Calculated properties

With r2SCAN+rVV10, we obtain for Ca₃Tl₅ (Cmcm) a density of 8.50 g/cm³, an energy above competing phases of -2 meV/atom, a cohesive energy of 2.72 eV/atom and a states at Fermi level of 0.39 per eV per atom.
Calculations on dipotassium diselenide (P6̄2m) with r2SCAN yield a density of 2.82 g/cm³, an energy above competing phases of -35 meV/atom and a cohesive energy of 2.81 eV/atom.
With r2SCAN, we obtain for ScBrF₂ (P4/mmm) a density of 3.16 g/cm³, an energy above competing phases of 46 meV/atom and a cohesive energy of 5.23 eV/atom.
With r2SCAN+rVV10, we obtain for Rb₂Li₁₂S₇ (P6̄) a density of 2.28 g/cm³ and a cohesive energy of 3.48 eV/atom.